Simulation summary

Compound  Space group  Case  Method  Result
AuBr  P42/ncm  -  revPBE+D3(BJ)  mean electron mass 0.63 electron masses
W2Se3Te  P-6m2  P3m1 order with 15% unlike pairs  HSE  computed band gap 0.87 eV